r2SCAN + T-matrix and Boltzmann transport gives Gd on Ga's site in ZnInGaO4 (space group R3m) (ordered model, neutral, 1e20 defects/cm³) (remark: this method missed its lab check; the real, disordered material conducts heat much less well) a lattice thermal conductivity at 300 K (perpendicular to c) of 21.3 W/(m K) and a lattice thermal conductivity at 300 K (along c) of 14.8 W/(m K).

r2SCAN + T-matrix and Boltzmann transport predicts that manganese replacing carbon in 4H-SiC (4H structure, Mn relaxed from the quasi-cubic C site to an interstitial-like position next to the vacancy, defect charge +1, 2 unpaired spins, no electron-phonon scattering, defect density 1e20 cm^-3) (remark: this method missed its lab check on dopants that give free carriers; the defect's scattering is probably a little low; leaves out scattering by the defect's spin or reorientation) has a lattice thermal conductivity at 300 K (perpendicular to c) of 168 W/(m K) and a lattice thermal conductivity at 300 K (along c) of 153 W/(m K).

r2SCAN + T-matrix and Boltzmann transport predicts that Ba on Ga's site in β-Ga2O3 (space group C2/m) (tetrahedral Ga site, charge -1, no free-carrier scattering, 1e20 defects/cm³, averaged over directions) (remark: this method missed its lab check on dopants that give free carriers; the defect's scattering is probably a little low) has a lattice thermal conductivity at 300 K (with only the defect's force-constant change) of 11.6 W/(m K).

r2SCAN + T-matrix and Boltzmann transport gives Ag replacing Zn in wurtzite zinc oxide (direction-averaged, q = -1, n_def = 1e20 cm⁻³, carrier-phonon scattering not included) (remark: this method missed its lab check on dopants that give free carriers; the defect's scattering is probably a little low; rough, as an atom is too loosely held to be harmonic) a lattice thermal conductivity at 300 K (with only the defect's force-constant change) of 27.9 W/(m K).

PBEsol (partly with r2SCAN force constants) + T-matrix and Boltzmann transport gives Au replacing Al in w-aluminum nitride (charge q = 0, 2S = 2, n_def = 1×10²⁰ cm⁻³) (remark: the same calculation in r2SCAN missed its lab check; leaves out scattering by the defect's spin or reorientation; rough, as its electronic state depends on the k-points; sensitive to a small gap between the defect's levels) a lattice thermal conductivity at 300 K (perpendicular to c) of 75.5 W/(m K) and a lattice thermal conductivity at 300 K (along c) of 88.2 W/(m K).

r2SCAN + T-matrix and Boltzmann transport gives Ir replacing Si in β-silicon nitride (q = +1, without phonon-carrier scattering, orientational average) (remark: this method missed its lab check on dopants that give free carriers; the defect's scattering is probably a little low; this method makes the pure crystal's conductivity far too high) a lattice thermal conductivity at 300 K (1e17 defects/cm³) of 203 W/(m K), a lattice thermal conductivity at 300 K (1e18 defects/cm³) of 188 W/(m K), a lattice thermal conductivity at 300 K (1e19 defects/cm³) of 132 W/(m K) and a lattice thermal conductivity at 300 K (1e20 defects/cm³) of 52.2 W/(m K).